Calculated properties

wurtzite-type Al0.67Sc0.33N(0001) capacitor with Ti-terminated TiN(111) electrodes at zero bias, 8 cation planes thick, ordered alloy with zigzag chains of the rarer cation, rock-salt TiN strained to fit the film, abrupt single-domain model, polarized from bottom to top, with one added N atom in the bottom electrode, one per 55 Å², neutral cell, planes counted from the interface that the polarization points away from by r2SCAN+rVV10 (remark: not checked against measurements; the electrode is strained by up to 5.6%; an electrode reconstructed; the added atom left the layer that it was put in) -> cation–anion polar displacement along the film normal in cation plane 1 1.08 Å, cation–anion polar displacement along the film normal in cation plane 2 0.98 Å, cation–anion polar displacement along the film normal in cation plane 3 0.96 Å, cation–anion polar displacement along the film normal in cation plane 4 0.96 Å, cation–anion polar displacement along the film normal in cation plane 5 0.96 Å, cation–anion polar displacement along the film normal in cation plane 6 0.96 Å